Computed values

(111) surface of aluminum, initially bare, with 29.0 fluorine atoms added per square nanometer, recoil ejection of Al from the surface, kick along the outward normal to the Al atom, which has 6 Al-F and 3 Al-Al bonds to the surface and lies 0.98 Å below the highest atom, 0.83 nm² cell at 0 K, one trajectory after a recoil of 22.91 eV
functional: r2SCAN molecular dynamics
outward normal displacement of Al at t = 35.24 fs: 3.58 Å
outward normal displacement of Al at t = 41.44 fs: 4.02 Å
outward normal displacement of Al at t = 49.55 fs: 4.56 Å
outward normal displacement of Al at t = 56.92 fs: 5.00 Å
outward normal displacement of Al at t = 66.52 fs: 5.54 Å

amorphous Al2O3 bearing OH, in a rearranged configuration, recoil ejection of Al from the surface, Al sitting 3.04 Å below the top atom, 4-fold coordinated to substrate O, one run after a 20.33 eV kick straight out along the normal, lateral cell area 1.11 nm², 0 K
functional: r2SCAN molecular dynamics
remark: a learned potential made the glass
outward normal displacement of Al at t = 42.95 fs: 3.53 Å
outward normal displacement of Al at t = 53.45 fs: 4.04 Å
outward normal displacement of Al at t = 64.81 fs: 4.52 Å
outward normal displacement of Al at t = 78.26 fs: 5.03 Å